full matrix elements in PBEsol, on HSE06's bands gives orthorhombic BiSbSe3 (Pnma) (carriers: electrons) a μe from full e–ph matrix elements of 63 cm²/(V s).

full matrix elements in PBEsol, on HSE06's bands gives tungsten diselenide (R3m) (carriers: electrons) a μe from full e–ph matrix elements of 1400 cm²/(V s).

full matrix elements in PBEsol, on HSE06's bands predicts that stannite CuZn2GaSe4 (I-42m) (carriers: electrons) has a μe from full e–ph matrix elements of 1300 cm²/(V s).

full matrix elements in PBEsol, on HSE06's bands predicts that GeSi4O2S4 (I-4m2) (carriers: both) has a μe from full e–ph matrix elements of 91 cm²/(V s) and a full-matrix-element hole mobility of 25 cm²/(V s).

full matrix elements in PBEsol, on HSE06's bands predicts that CuBS2 (I-42d) (carriers: electrons) has a μe from full e–ph matrix elements of 810 cm²/(V s).

full matrix elements in PBEsol, on HSE06's bands gives BiSbS3 (Pnma) a μe from full e–ph matrix elements of 69 cm²/(V s).

full matrix elements in PBEsol, on HSE06's bands predicts that TlScSe2 (R-3m) (carriers: electrons) has a μe from full e–ph matrix elements of 23 cm²/(V s).

full matrix elements in PBEsol, on HSE06's bands predicts that Th2CO2 (P-3m1) (carriers: both) has a μe from full e–ph matrix elements of 90 cm²/(V s) and a full-matrix-element hole mobility of 7 cm²/(V s).